First-principles data

- methylated amorphous SiO₂ as a model for SiOCH, with 2.8 Si–CH₃ nm⁻² and 1.4 OH nm⁻², reaction O-[C4H12NSi]* + Ru(EtCp)2 → O-Ru(EtCp)* + [C4H12NSi]EtCp (Ru(EtCp)2 = bis(ethylcyclopentadienyl)ruthenium) at a full inhibitor layer of bis(dimethylamino)dimethylsilane (bound by SiMe2(NMe2)2 + H* → SiC4H12N* + C2H7N; 0.7 per nm²), 1.45 nm² cell: r²SCAN+rVV10 (remark: not checked against measurements; a higher saddle may lie on the way; from a constrained structure, not a true saddle; one patch of a glass that a learned potential made; the slab may have a lower form) transition-state energy (relative to the separated reactants) 3.15 eV, activation barrier (from the adsorbed state) 3.91 eV